DFT results

r2SCAN+U predicts that AgNiAlF6 in P-31c has an Ag 4d electron count per atom (filled states) of 10, a silver 4d band centre (filled states only, valence band top at zero) of -0.55 eV, a Ni 3d electron count per atom (filled states) of 8.1, a nickel 3d band centre (filled states only, valence band top at zero) of -3.05 eV, an Al 3p electron count per atom (filled states) of 0.5 and an aluminum 3p band centre (filled states only, valence band top at zero) of -5.81 eV. r²SCAN predicts that TlRhPaS3 in Cmcm, #63 has a N_6s(EF) of Tl in states/(eV·Tl atom) of 0.009, a N_6p(EF) of Tl in states/(eV·Tl atom) of 0.013, a N_4d(EF) of Rh in states/(eV·Rh atom) of 0.50, a N_6d(EF) of Pa in states/(eV·Pa atom) of 0.033, a N_5f(EF) of Pa in states/(eV·Pa atom) of 0.17 and a N_3p(EF) of S in states/(eV·S atom) of 0.062. r2SCAN+U+rVV10 predicts that Tl2MnAuBr6 in P1, #1 has a local magnetic moment on Mn of 4.06 μB and a local magnetic moment on Au of -0.05 μB. r²SCAN gives Ba2IrAuC in P4/mmm, #123 a Ba 5p electron count per atom (filled states) of 6.0, a mean energy of the filled barium 5p states measured from the Fermi level of -13.76 eV, an Ir 5d electron count per atom (filled states) of 8.0, a mean energy of the filled iridium 5d states measured from the Fermi level of -2.43 eV, an Au 5d electron count per atom (filled states) of 9.9 and a mean energy of the filled gold 5d states measured from the Fermi level of -4.35 eV. r2SCAN+rVV10 shifted to the HSE06 gap predicts that TlIBr in I4/mmm has a theoretical onset energy in excess of the band gap Eg of 0.34 eV, an energy at which direct absorption first reaches 10 per micrometre of 2.84 eV, an absorption coefficient at 589 nm from direct transitions of 0.00 per μm and an ideal PCE at 0.5 μm absorber thickness (direct transitions only) of 8.2 %. r²SCAN predicts that Ca4YMg5 in P4/mmm, #123 has a shear modulus of 18.0 GPa, an elastic modulus (E) of 44.8 GPa, a Poisson's ratio of 0.24, a D_calc of 2.01 g/cm³, a bulk modulus −V(∂P/∂V) of 29.2 GPa and a universal anisotropic index of 2.8. r²SCAN predicts that Y2RhIrAl in Imm2 has a λ_dip (reflectance) of 490 nm and a reflectance at the dip of 43 %. r2SCAN+rVV10 shifted to the HSE06 gap predicts that Zn(NH3)CO3 in Pna21, #33 has an energy at which direct absorption first reaches 1 per micrometre of 6.99 eV, a theoretical onset energy in excess of the band gap Eg of 1.19 eV, an energy at which direct absorption first reaches 10 per micrometre of 7.75 eV, an absorption coefficient at 589 nm from direct transitions of 0.00 per μm and an ideal PCE at 0.5 μm absorber thickness (direct transitions only) of 0.0 %. r²SCAN gives SrIrPdGaSn in P4/nmm, #129 a principal component of the electric field gradient at the strontium site of -1.00 ×10²¹ V/m², an asymmetry parameter η of the Sr EFG tensor of 0.00, an abs(CQ) for Sr of 7.41 MHz, a max. NQR freq. (Sr) of 1.23 MHz, a principal component of the electric field gradient at the palladium site of -3.31 ×10²¹ V/m² and an asymmetry parameter η of the Pd EFG tensor of 0.00. r2SCAN+U predicts that Ag2CuMnF8 in I-4m2, #119 has an E_form of -1.83 eV/atom. r²SCAN gives CrMnPt6 in P4/mmm a Cr–Pt nearest-neighbor distance of 2.75 angstrom, a nearest-neighbour spacing d(Pt–Pt) of 2.75 angstrom and a Mn–Pt nearest-neighbor distance of 2.76 angstrom. r2SCAN + spin-orbit coupling predicts that Nb3SBrCl6 in P3m1 has a band gap Eg including spin-orbit coupling (r2SCAN) of 1.02 eV. r²SCAN gives Cu6ZnGa2 in C2/m, #12 a mean Bader basin volume V_Bader of Cu of 12.1 Å³, a mean Bader basin volume V_Bader of Zn of 11.9 Å³ and a mean Bader basin volume V_Bader of Ga of 13.1 Å³. r²SCAN gives LiTl2AlF6 in Fm-3m, #225 a valence-band separation Ev1 − Ev2 of 0.00 eV. r²SCAN gives Ti8ZnSb2 in C2/m, #12 a Sb 5p electron count per atom (filled states) of 3.8 and a mean energy of the filled antimony 5p states measured from the Fermi level of -3.74 eV. r²SCAN predicts that La2HfO5 in Cmcm, #63 has a mean Bader effective charge QB of La of 2.12 e, a mean Bader effective charge QB of Hf of 2.70 e and a mean Bader effective charge QB of O of -1.39 e.